Computed values

## rhombohedral Ti3Al2 in R-3m, no. 166
DFT (PBEsol) results
wavenumber of the lowest-lying optical phonon at the Brillouin zone centre (negative if imaginary): 165.7 cm⁻¹

## tetragonal TiNbRu2 in P4/mmm, no. 123, +2.4% shear strain between [100] and [001]
HSE06 hybrid DFT results
calculated band-gap energy: 0.00 eV

## rhombohedral LiLuSiCO6 in R3, no. 146
DFT (PBEsol) results
remark: doubtful
hole effective mass (harmonic mean over directions): 3.114 m_e

## rhombohedral KIrSe2 in R3m, no. 160
rev-vdW-DF2 results
average electron effective mass: 0.34 m_e

## Sn3Si6C in Imm2, +1% biaxial strain in the (001) plane
HSE12s results
DOS near E_F (about ±0.2 eV): 0.096 states/eV per atom
E(ε) − E(0): 1.932 meV atom⁻¹
average in-plane stress (tensile positive): 1.468 GPa

## rhombohedral Al3B2P5 in R3m, no. 160
r2SCAN meta-GGA results
average electron effective mass: 0.36 m_e

## orthorhombic In2BN2P in Imm2, no. 44
DFT (PBEsol) results
G_H: 64.82 GPa
Hill Young's modulus E_H: 168.0 GPa
Hill-averaged Poisson ratio: 0.296
v_L (polycrystal): 6.168 km/s
transverse acoustic velocity v_T in polycrystalline form: 3.320 km/s
Debye temperature from elastic constants: 456.9 K

## tetragonal GaRh3 in I4/mmm, no. 139
DFT (PBEsol) results
mean atomic volume: 13.6 Å³ per atom